First-principles data

* a-HfO2 (6.7 OH/nm²), reaction O-H* + Ru(EtCp)2 → O-Ru(EtCp)* + EtCpH (Ru(EtCp)2 = bis(ethylcyclopentadienyl)ruthenium) at a full inhibitor layer of acetic acid (bound by AcOH + OH* → C2H3O2* + H2O; 6.7 per nm²), less one molecule per cell,, 1.19 nm² cell, gas at 10 Pa: transition-state theory on HSE06-D3(BJ)//r²SCAN+rVV10 (remark: not checked against measurements; a surface atom is drawn up, over an unknown barrier; an unconfirmed saddle; one patch of a glass that a learned potential made; other bonds change too; with estimated vibrations) log10 of the reverse rate constant in s⁻¹ at 250 °C 8.4
* O dangling bond with two Al back bonds close to the interface of amorphous Al2O3 on monolayer MoS2, 2.1 Å into the amorphous Al2O3 from interface 2: r²SCAN+rVV10 (remark: one site in one model; shallow levels aren't counted) stable charge state across the band gap of monolayer MoS2 -1 e
* adsorbed SiO on Ir(211): detailed balance with unit sticking on RPBE//rev-vdW-DF2 (remark: the same calculation in rev-vdW-DF2 missed its lab check on binding energies) desorption rate constant at 200 °C, log10(k/s⁻¹) -18.0, desorption rate constant at 300 °C, log10(k/s⁻¹) -12.0, desorption rate constant at 400 °C, log10(k/s⁻¹) -7.7
* Rh_2/θ-TaN(0001):NH (1 ML, on the next N sites), lowest flat-lying form: DFT (PBEsol) (remark: an idealized termination) shortest Rh-Rh internuclear distance in the cluster 2.34 Å, closest contact with a surface N atom 1.97 Å, Bader net charge on the supported cluster (positive = electron-deficient) 0.40 e, cluster-projected net spin moment, Hirshfeld scheme 0.0 Bohr magnetons, adhesion energy from a single-point free-cluster reference at the supported geometry (positive if bound) 2.29 eV
* gas-phase reaction Sc(OtBu)3 → Sc(OtBu)2 + OtBu: a collision-limit estimate on PBE0-D3(BJ) (remark: not checked against measurements) upper-limit estimate of log10(k∞ / s⁻¹) at T = 200 °C -32.3, upper-limit estimate of log10(k∞ / s⁻¹) at T = 300 °C -23.3, upper-limit estimate of log10(k∞ / s⁻¹) at T = 400 °C -17.1
* gas-phase dissociation InBr3(PMe3)⁺ (in loosely held pieces) → InBr3⁺ + PMe3: ωB97M-V//ωB97X-D3(BJ) (remark: not checked against measurements) 0 K dissociation energy 2.85 eV
* vapor-phase conversion of TiCl4 and SiH2Cl2 into TiHCl3 and SiHCl3 by exchange of ligands: r²SCAN-D4//ωB97X-D3(BJ) (remark: not checked against measurements) molar reaction enthalpy ΔrH at T = 298 K 90.3 kJ/mol
* h-BN (monolayer, free-standing), defect: Cd_B: rev-vdW-DF2 (remark: depends on the cell's size; a lower bound, as the guest's own compounds aren't counted; not checked against measurements) neutral defect formation energy under B-rich conditions, with μ_Cd referenced to hcp Cd 8.15 eV, neutral defect formation energy under N-rich conditions, with μ_Cd referenced to hcp Cd 5.60 eV
* clean (010)-oriented NiSi surface (Pnma convention, b shorter than a and c), Cl atom (in ClSi; bonded to Si) of reacted SiCl2 (split into ClSi (on Ni and Si) and Cl (on Si)), coverage 0.89 per nm²: r²SCAN on r²SCAN+rVV10 geometries (remark: the thin slab distorts; the surface is metastable, as it has a lower form; other products may be lower) Bader effective charge of chlorine in the ground state -0.74 e, final-state Bader charge of Cl, including the core-hole charge -0.07 e, change in adsorbate Bader electron population from the ground state to the core-hole state (overestimates electron transfer) 0.86
* amorphous In-Zn-O with In:Zn = 1:3, Zn atom (bonded to 3 O and 2 H; to 4 O without the defect; 1.70 Å from the defect) at an O vacancy holding two H (charge 0; as two H on metals; the missing O was bonded to 1 In and 3 Zn; nearest metals Zn at 1.9 Å, Zn at 2.1 Å, Zn at 2.2 Å, In at 2.3 Å and Zn at 3.0 Å): LAK on r²SCAN geometries (remark: such values missed their lab check; a learned potential made the glass) C_Q(⁶⁷Zn) -18.6 MHz
* pseudomorphic Zr/c-TaN(100) with a clean substrate surface: DFT (PBEsol) (remark: the same calculation in r2SCAN+rVV10 missed its lab check on wetting; depends on the slab's thickness, as the crystal is unstable; a soft, vacancy-free slab, unlike the real crystal; the slab's layers can slide, which moves energies by 0.2 eV) incremental formation energy per atom of layer 1 vs. unstrained bulk metal (negative values indicate wetting) -0.56 eV, energy per atom to add ML 2, referenced to strain-free bulk metal 0.21 eV, difference in surface energy between the 1 ML-covered and clean substrate, film atoms referenced to the bulk metal -0.93 J/m2, monolayer binding energy per adatom, relative to atoms in vacuum, for the first ML (> 0 if bound) 7.35 eV
* single W adatom on substrate-free graphene with a Stone-Wales defect, at the transition state for passing through: r²SCAN+rVV10 perpendicular distance from the mid-plane of the sheet 0.12 Å, Bader effective charge of W, positive for electron loss 1.71 e, Hirshfeld magnetic moment of W 0.87 Bohr magnetons, total spin magnetic moment 2 Bohr magnetons, shortest W–C interatomic distance 1.94 Å, deformation energy, E_def, of the 2D sheet 9.05 eV
* rutile germania, substitutional Co on the Ge site, in its lowest form at each charge: HSE06 hybrid DFT (remark: the supercell may bias an open shell's anisotropy; not checked against measurements) hydrostatic strain-induced shift in formation energy for charge state q = -2 at ΔV/V = -1.5%, with EF at the valence band maximum 180 meV, hydrostatic strain-induced shift in formation energy for charge state q = -2 at ΔV/V = +1.5%, with EF at the valence band maximum -177 meV, formation energy at -2% (001) biaxial strain relative to the unstrained crystal, charge state -2, Fermi level at the valence band maximum 307 meV, formation energy at +2% (001) biaxial strain relative to the unstrained crystal, charge state -2, Fermi level at the valence band maximum -247 meV, change in defect formation energy at -1% strain under uniaxial stress along [100], charge state -2, Fermi level at the VBM 50 meV, change in defect formation energy at +1% strain under uniaxial stress along [100], charge state -2, Fermi level at the VBM -28 meV
* Pb2ZrTiO6 (space group R3m), In on Zr's site: DD-RSH-CAM (remark: this charge state isn't settled) d_min(In–O), q = +3 2.09 Å, magnitude of the In displacement from its lattice site for defect charge +3 0.24 Å, d_min(In–O), q = +2 2.02 Å, magnitude of the In displacement from its lattice site for defect charge +2 0.46 Å, d_min(In–O), q = -1 2.08 Å, magnitude of the In displacement from its lattice site for defect charge -1 0.07 Å
* amorphous In-Ga-O with In:Ga = 3:1, O atom (bonded to 2 In and 1 Ga; to 3 In and 1 Ga without the defect; 2.48 Å from the defect) at an O vacancy (charge +2; the missing O was bonded to 3 In and 1 Ga; nearest metals In at 2.4 Å, In at 2.4 Å, In at 2.7 Å, Ga at 3.0 Å and Ga at 3.5 Å): r2SCAN meta-GGA (remark: not checked against measurements; a learned potential made the glass; includes a lasting rearrangement of the glass; without the cell's charged background, about 0.2 eV higher per unit of positive charge; with the core hole its sign may differ) O 1s BE shift (initial state only) vs. mean O BE of the defect-free film -0.01 eV, initial-state contribution to the O 1s binding energy shift, referenced to the same atom with no defect present -0.30 eV
* isolated neutral F–Sc atom pair, lowest electronic state found, spin-unrestricted: scalar-relativistic r²SCAN ⟨S**2⟩ at r = 0.4 Å 2.00, ⟨S**2⟩ at r = 0.45 Å 2.00, ⟨S**2⟩ at r = 0.5 Å 2.54, ⟨S**2⟩ at r = 0.6 Å 2.00, ⟨S**2⟩ at r = 0.7 Å 2.00, ⟨S**2⟩ at r = 0.8 Å 2.00
* the gas-phase reaction GaH2Ph → GaH + C6H6: r²SCAN-D4//PBE0-D3(BJ) (remark: not checked against measurements) ΔH‡ (298 K), one step 243.5 kJ/mol
* MoO2Cl adsorbed on Si-terminated hexagonal MoSi2(10-11): optB88-vdW//rev-vdW-DF2 (remark: the same calculation in rev-vdW-DF2 missed its lab check on binding energies) G_ads (harmonic), 10 Pa, 200 °C -3.27 eV, G_ads (harmonic), 10 Pa, 300 °C -2.96 eV, G_ads (harmonic), 10 Pa, 400 °C -2.66 eV
* amorphous WO3 with 4.1 OH per nm² (a model of tungsten's native oxide), reaction EtOH → OEt* + H* (by O-H scission; EtOH = ethanol), 1.46 nm² cell: r²SCAN+rVV10 (remark: one patch of a glass that a learned potential made) partial charge of the reacting W atom at the transition state from Bader analysis 3.01 e, partial charge of the reacting H atom at the transition state from Bader analysis 0.63 e
* methylated amorphous SiO2 (a model of SiOCH), with 2.8 Si-CH3 and 1.4 OH per nm², SiH2I2 adsorbed on a full inhibitor layer of (dimethylamino)trimethylsilane (bound by SiMe3(NMe2) + H* → SiC3H9* + C2H7N; 0.7 per nm²), 1.45 nm² cell: r²SCAN+rVV10 (remark: one patch of a glass that a learned potential made; the slab may have a lower form) d(I_ads–H_surf), shortest 2.97 Å, height of the precursor Si atom above the topmost heavy atom of the undisturbed layer -2.7 Å, adsorbate net charge from Bader analysis 0.06 e
* reaction (Cp)* → cyclo[CCHCHCHCH]* + H* on Si-terminated PtSi(011) (axes b < a < c): RPBE//rev-vdW-DF2 (remark: no saddle, as the path falls straight to the products) activation energy along the proposed path, from the adsorbed reactant 1.22 eV
* clean (111) surface of bixbyite Y2O3, reaction Y* + NbCl5(g) → [1 Nb in Y's place, with 2 Cl adsorbed]* + YCl3(g) at a top Y atom (originally bonded to 5 O), 1.94 nm² cell: rev-vdW-DF2//r²SCAN+rVV10 (remark: not checked against measurements) conversion reaction energy -4.30 eV
* gaseous MgCl(OH), name: chloro(hydroxo)magnesium: ωB97M-V without VV10//ωB97X-D3(BJ) (remark: not checked against measurements) isotropic static electronic polarizability 5.83 Å³
* B11 TiCu: r²SCAN + Boltzmann transport (remark: this method missed its lab check) ρph along the a axis at 295 K 16.3 uOhm cm, ρph along the c axis at 295 K 25.6 uOhm cm, orientationally averaged phonon-limited resistivity at 295 K 18.6 uOhm cm
* oxygen vacancy near the a-SiO2/a-InGaZnO4 interface (model 2), 2.3 Å into the amorphous InGaZnO4 from interface 1: TASK (remark: one site in one model; one charge is only metastable; the glass itself may hold the carrier; the defect moves or rebonds away from this site; includes a wider rearrangement of the stack; an unsure charge correction; a lower structure may be missing; the same calculation in HSE06 missed its lab check) Et − Ev (+2/0), a-InGaZnO4 2.64 eV
* gaseous FeI(CO)3, name: tricarbonyliodoiron: ωB97M-V//ωB97X-D3(BJ) (remark: a ground state's spin is unsure) contribution of iron 3d atomic orbitals to the molecular orbital that loses an electron on vertical ionization 76 %, contribution of carbon 2p atomic orbitals to the molecular orbital that loses an electron on vertical ionization 8 %, contribution of iodine 5p atomic orbitals to the molecular orbital that loses an electron on vertical ionization 8 %, contribution of oxygen 2p atomic orbitals to the molecular orbital that loses an electron on vertical ionization 7 %, r.m.s. radius of the orbital that loses an electron on vertical ionisation 1.4 Å
* isolated neutral Sr–Ag atom pair, lowest electronic state found, classical scattering by the repulsive part of the potential, Sr striking Ag at rest, by laboratory energy: scalar-relativistic r²SCAN (remark: not checked against measurements) nuclear stopping cross section per target atom at a projectile energy of 181 eV 432 eV Å², nuclear stopping cross section per target atom at a projectile energy of 544 eV 830 eV Å², nuclear stopping cross section per target atom at a projectile energy of 1812 eV 1580 eV Å², nuclear stopping cross section per target atom at a projectile energy of 5437 eV 2490 eV Å²
* slab model of the orthorhombic Pca21 Hf0.5Zr0.5O2 (111) surface (free-standing, 4 cation layers), polar axis c, Hf and Zr in alternate planes, with 1 × (F⁻ added on the positive face and O replaced by F on the negative face) per 45 Å² cell: HSE06 on r²SCAN+rVV10 geometries (remark: not checked against measurements; the k-mesh can miss a band edge) electron affinity of the P+ face measured from the bulk EC 2.70 eV, electron affinity of the P− face measured from the bulk EC 2.25 eV
* an isolated pair of neutral Na and Rb atoms, lowest electronic state found, the interaction energy over the bare nuclei's repulsion: scalar-relativistic r²SCAN (remark: not checked against measurements) ratio of the interatomic potential to the unscreened nuclear Coulomb repulsion at 0.5 Å 0.0733, ratio of the interatomic potential to the unscreened nuclear Coulomb repulsion at 0.6 Å 0.0514, ratio of the interatomic potential to the unscreened nuclear Coulomb repulsion at 0.7 Å 0.0354, ratio of the interatomic potential to the unscreened nuclear Coulomb repulsion at 0.8 Å 0.0249, ratio of the interatomic potential to the unscreened nuclear Coulomb repulsion at 0.9 Å 0.0182, ratio of the interatomic potential to the unscreened nuclear Coulomb repulsion at 1 Å 0.0137
* amorphous TiO2, reaction Ti-O + H2O → Ti-OH + H-O of one molecule with one Ti-O bond, at one 1.77 Å bond picked as typical, with the attacked Ti bonded to 6 O, and the leaving O to 2 Ti at an angle of 155° to the bond: rev-vdW-DF2 on r²SCAN+rVV10 geometries (remark: not checked against measurements; a learned potential made the glass; other bonds change too; the search is unsure in glasses with a metal) initial-state energy (molecule next to the bond) referenced to the free gas and the bare glass 0.35 eV
* dissociative attachment process e + FeCl3 → Cl + FeCl2⁻ in the gas phase: ωB97M-V//ωB97X-D3(BJ) (remark: not checked against measurements; unsure, as CCSD(T) disagrees) minimum energy thermochemically required for the reaction at 0 K 0.02 eV
* Ca/Ti co-substituted wurtzite GaN with cation-site fractions of 16.7% Ca and 16.7% Ti, (0001) film at -2% biaxial strain, one quasi-random Ga32Ca8Ti8N48 cell, single domain: DFT (PBEsol) (remark: not checked against measurements) piezoelectric tensor element e33 0.73 C/m², piezoelectric tensor element e31 -0.61 C/m², piezoelectric tensor element e15 -0.40 C/m², e31,f -0.92 C/m²